Computed values

We ran VASP (PBE) on P in Si(001) at +2% strain under Cl at Δμ = −0.57 eV and found that its surface energy is 0.911 J/m², its clearing potential is -0.892 eV and its distance to a phase boundary is 0.31 eV.

We ran VASP (PBE) on Si-doped Ge(001) with +0.5% applied strain in I ambient (Δμ_I = −0.48 eV) and found that its surface energy is 0.769 J/m², its distance to a phase boundary is 0.040 eV and its segregation energy is -0.0655 eV.